According to DFT-PBEsol, the K₂RbCs₃Sb₂(112̄0) surface (space group P3m1) (thickness t = 12.3 Å) has a surface energy γ of 0.22 J m⁻².
At the HISS level, the (11-20) surface of Ti4AlGeN2 (space group P-6m2) (4.5 Å film) shows a computed band gap of 0.00 eV.
At the hybrid DFT (HSE06) level, ZrCuGa (space group Pnma) (remark: doubtful: it includes the strain energy of another functional's geometry) shows an enthalpy of formation of -0.49 eV per atom.
According to DFT-PBEsol, S<sub>O</sub> (3-fold site) in a sheet of MnTeMoO<sub>6</sub> (1 out of 24) (remark: not the ground state; doubtful) has an ionisation energy of 5.58 eV.
According to PET-MAD-S 1.6+D3(BJ) (machine-learned potential), K<sub>2</sub>PbSnAs<sub>2</sub> (space group P3m1) has a C<sub>44</sub> of 22.17 GPa, a Poisson's ratio (Voigt–Reuss–Hill average) of 0.241, a longitudinal sound velocity v<sub>l</sub> (polycrystalline) of 3.302 km/s, a transverse elastic wave velocity in the polycrystal of 1.928 km/s and a Θ<sub>D</sub> (elastic) of 202.2 K.
At the DFT (LDA) level, MgScCuZn (space group F-43m) shows a computed band gap of 0.00 eV.
At the DFT (r2SCAN) level, VAu<sub>6</sub>Ag (space group P4/mmm) shows a unit-cell parameter a of 4.110 Å and a c-axis length of 8.185 Å.
At the DFT-PBEsol level, a slab cut parallel to the (110) plane of TiTaMnIr (thickness ≈ 9 Å, Co substituted for the outermost Ir) shows an average nearest-neighbor distance ⟨d<sub>NN</sub>⟩ of 2.500 Å, a vertical height h between the lowest and highest atoms of 6.530 Å and a distance from a substituted site to the nearest host atom in the film of 2.391 Å.